DFT results

At the r2SCAN meta-GGA level, cubic VO2 [Fm-3m, cubic] (keeping the CrO2 lattice) (remark: without LO-TO splitting) shows a highest zone-center phonon frequency of 599 cm⁻¹. Experiment gives unstrained VO2 (low-temperature phase, P21/c) a highest zone-centre phonon of 710 cm⁻¹ (infrared-active, E perpendicular to a_m, infrared spectroscopy).
According to HSE06 hybrid DFT, cubic Cr7Ge [Pm-3, cubic] (remark: without LO-TO splitting) has a highest zone-center phonon frequency of 337 cm⁻¹.